Simulation summary

We ran harmonic transition-state theory on RPBE//rev-vdW-DF2 on the reaction MoO2(acac)2* + O* → MoO2(CH3C(O)CC(CH3)O)(acac)* + OH* on Mo(110) (acac: acetylacetonate) and found that its log₁₀(k_1/s⁻¹), forward step, per site with θ = 1 for each adsorbed reactant, T = 200 °C is 0.3, its log₁₀(k_1/s⁻¹), forward step, per site with θ = 1 for each adsorbed reactant, T = 300 °C is 2.4 and its log₁₀(k_1/s⁻¹), forward step, per site with θ = 1 for each adsorbed reactant, T = 400 °C is 4.0. We ran harmonic transition-state theory on rev-vdW-DF2 on the reaction RuO(cod)* → Ru(cod)* + O* on Ru(0001) (cod: 1,5-cyclooctadiene) (remark: this method missed its lab check on barriers) and found that its 200 °C forward rate constant, log10(k/s⁻¹) is 10.1, its 300 °C forward rate constant, log10(k/s⁻¹) is 10.6, its 400 °C forward rate constant, log10(k/s⁻¹) is 10.9 and its lg(k_rev/s⁻¹) at 300 °C, site-normalised, unit coverages is 8.9. We ran harmonic transition-state theory on optB88-vdW//rev-vdW-DF2 on cyclo[C(CH2CH3)CH2CH2CH2CH]* + * → cyclo[C(CH2CH3)CH2CH2CHCH]* + H* over Ir(111) (remark: the same calculation in rev-vdW-DF2 missed its lab check on barriers) and found that its 200 °C forward rate constant, log10(k/s⁻¹) is 8.6, its 300 °C forward rate constant, log10(k/s⁻¹) is 9.4, its 400 °C forward rate constant, log10(k/s⁻¹) is 10.0, its lg(k_rev/s⁻¹) at 300 °C, site-normalised, unit coverages is 5.9 and its common logarithm of the reaction probability per molecule striking the surface from the gas at 300 °C is 0.0. When B–Cl bond scission of BCl* to B* + Cl* over Rh(211) is calculated with harmonic transition-state theory on optB88-vdW//rev-vdW-DF2 (remark: the same calculation in rev-vdW-DF2 missed its lab check on barriers), the 200 °C forward rate constant, log10(k/s⁻¹) is 9.1, the 300 °C forward rate constant, log10(k/s⁻¹) is 9.7, the 400 °C forward rate constant, log10(k/s⁻¹) is 10.1 and the lg(k_rev/s⁻¹) at 300 °C, site-normalised, unit coverages is 5.2.